Simulation summary

Formula; System; Functional; Remark; Lower limit of log_10[R_uptake(Ru(0001))/R_uptake(SiO2)] at 250 °C; Lower limit of log_10[R_uptake(Ru(0001))/R_uptake(SiO2)] at 350 °C; Upper bound of log_10(r_Ru(0001)/r_SiO2), r = uptake rate, at 250 °C; Upper bound of log_10(r_Ru(0001)/r_SiO2), r = uptake rate, at 350 °C
bare Ru(0001) surface relative to amorphous SiO2 with 4.1 OH nm⁻²; "initial uptake of tricarbonyl(trimethylenemethane)ruthenium after the inhibitor 1,2,4-triazole (100 Pa; a layer with a one-molecule gap in each cell wherever it stays), under 10 Pa of precursor"; transition-state theory on rev-vdW-DF2//r2SCAN+rVV10 (no better than guessing on published processes); "this method missed its lab check on sticking probabilities; first steps on ideal surfaces, not a film's selectivity; one patch of a glass that a learned potential made; the limits are for a further step that takes 1 s or no time; the reference surface relaxed to a lower form; the slab has a lower form; this approach missed its lab check on selectivity; uptake on Ru(0001) is rough"; 7.8; 7.1; 10.2; 11.1